Task: estimate the r2SCAN result for Ca3 F2 S2 [R-3m, #166].
Answer: mass per unit volume 2.79 g/cm³ and cohesive energy 5.19 eV/atom

When WO3 (P21/c) is measured, the cohesive energy is 2439.8 kJ/mol (atomisation enthalpy at 298 K). When WO3 (monoclinic, P21/c) is measured, the density is 7.2 g/cm³.
Q: What does r2SCAN give for pyrochlore-type tungsten trioxide?
A: The mass per unit volume is 5.73 g/cm³, the decomposition energy (negative if stable) is 50 meV/atom and the cohesive energy is 6.39 eV/atom.

Experiment gives Th1 Tl3 (Pm-3m) a density of 13.11 g/cm³ (L12, 298 K, X-ray powder diffraction).
Task: estimate the r2SCAN result for Th1 Tl3 [Pm-3m, #221].
Answer: mass per unit volume 12.65 g/cm³, decomposition energy (negative if stable) -65 meV/atom, cohesive energy 3.28 eV/atom and electronic density of states at the Fermi level N(E_F) 0.65 per eV per atom

Q: What does PBE give for B2 Cl1 Y2 [P-6m2, #187]?
A: The mass per unit volume is 4.95 g/cm³, the decomposition energy (negative if stable) is 29 meV/atom, the cohesive energy is 5.45 eV/atom and the electronic density of states at the Fermi level N(E_F) is 0.30 per eV per atom.

Task: estimate the r²SCAN+rVV10 result for Ba1 P3 [C2/m, #12].
Answer: mass per unit volume 3.95 g/cm³, decomposition energy (negative if stable) 31 meV/atom and cohesive energy 4.03 eV/atom

Q: What does r2SCAN give for Mg3 Ni3 Tb2 [Cm, #8]?
A: The mass per unit volume is 6.14 g/cm³, the decomposition energy (negative if stable) is 64 meV/atom and the electronic density of states at the Fermi level N(E_F) is 0.58 per eV per atom.

Task: estimate the r2SCAN result for As4 Th3 [I-43d, #220].
Answer: mass per unit volume 9.37 g/cm³, decomposition energy (negative if stable) -115 meV/atom and cohesive energy 5.74 eV/atom

Q: What does r2SCAN give for Ir2 Ni1 Os1 [P4/mmm, #123]?
A: The mass per unit volume is 19.69 g/cm³, the cohesive energy is 6.73 eV/atom and the electronic density of states at the Fermi level N(E_F) is 0.979 per eV per atom.

Q: What does r²SCAN+rVV10 give for Ca2CuCd2P3 [P63/mmc]?
A: The mass per unit volume is 4.68 g/cm³, the decomposition energy (negative if stable) is 19 meV/atom and the cohesive energy is 3.54 eV/atom.

Q: What does PBEsol give for Ac2AsTe [R-3m]?
A: The mass per unit volume is 8.02 g/cm³ and the electronic density of states at the Fermi level N(E_F) is 0.41 per eV per atom.

Q: What does r²SCAN+rVV10 give for Ac2 La3 Ni6 Si6 [I4/mmm, #139]?
A: The mass per unit volume is 7.05 g/cm³, the decomposition energy (negative if stable) is 43 meV/atom, the cohesive energy is 5.33 eV/atom and the electronic density of states at the Fermi level N(E_F) is 0.71 per eV per atom.

Task: estimate the r2SCAN result for Pt2 Th1 [I4/mmm, #139].
Answer: mass per unit volume 16.36 g/cm³, decomposition energy (negative if stable) -63 meV/atom, cohesive energy 7.09 eV/atom and electronic density of states at the Fermi level N(E_F) 0.30 per eV per atom

Experimentally, Ca2RuH6 (Fm-3m) has a density of 3.32 g/cm³ (fluorite-type metal lattice).
Task: estimate the r2SCAN result for Ca2RuH6 [Fm-3m].
Answer: mass per unit volume 3.35 g/cm³, decomposition energy (negative if stable) -265 meV/atom and cohesive energy 3.43 eV/atom

Q: What does r2SCAN give for Ag1 Cd1 In1 S3 [R3m, #160]?
A: The mass per unit volume is 5.18 g/cm³, the decomposition energy (negative if stable) is 61 meV/atom and the cohesive energy is 3.13 eV/atom.

Task: estimate the PBE result for CsBaRu4P4 [P4/mmm].
Answer: mass per unit volume 6.12 g/cm³, decomposition energy (negative if stable) -9 meV/atom, cohesive energy 5.16 eV/atom and electronic density of states at the Fermi level N(E_F) 0.36 per eV per atom

Task: estimate the PBEsol result for Ag9 Au2 Sb1 [C2/m, #12].
Answer: mass per unit volume 11.83 g/cm³ and electronic density of states at the Fermi level N(E_F) 0.29 per eV per atom

Q: What does r²SCAN+rVV10 give for Ir1 Li1 S2 [P-3m1, #164]?
A: The mass per unit volume is 6.99 g/cm³, the decomposition energy (negative if stable) is 7 meV/atom and the cohesive energy is 4.73 eV/atom.

Q: What does r²SCAN+rVV10 give for AuBi [R-3m]?
A: The mass per unit volume is 13.19 g/cm³, the cohesive energy is 3.15 eV/atom and the electronic density of states at the Fermi level N(E_F) is 0.454 per eV per atom.

Q: What does r2SCAN give for Al2 O15 Re2 V2 [R-3, #148]?
A: The mass per unit volume is 3.90 g/cm³, the decomposition energy (negative if stable) is -4 meV/atom and the cohesive energy is 5.89 eV/atom.

Experiment gives LiAlO2 (P41212) a density of 2.55 g/cm³ (γ).
Q: What does r2SCAN give for lithium aluminate (LiAlO2) [P4_12_12, #92]?
A: The mass per unit volume is 2.63 g/cm³, the decomposition energy (negative if stable) is 14 meV/atom and the cohesive energy is 5.67 eV/atom.

Task: estimate the r2SCAN result for Be4 Zr3 [Immm, #71].
Answer: mass per unit volume 4.86 g/cm³, decomposition energy (negative if stable) 48 meV/atom, cohesive energy 4.74 eV/atom and electronic density of states at the Fermi level N(E_F) 0.58 per eV per atom

Task: estimate the PBE result for B2 Ba1 Ir6 [P4/mmm, #123].
Answer: mass per unit volume 14.88 g/cm³, decomposition energy (negative if stable) 131 meV/atom, cohesive energy 6.64 eV/atom and electronic density of states at the Fermi level N(E_F) 0.83 per eV per atom

Q: What does vdW-DF3-opt2 give for lucabindiite (KAs4O6Cl)?
A: The mass per unit volume is 3.69 g/cm³ and the decomposition energy (negative if stable) is -11 meV/atom.

Q: What does r2SCAN give for HfTeS [Pnma]?
A: The mass per unit volume is 6.54 g/cm³ and the cohesive energy is 5.26 eV/atom.